Computed values

crystal & theory & volume [Å^3/atom] \\
\hline
arsenopyrite-type AsFeTe & DFT (r2SCAN) & 18 \\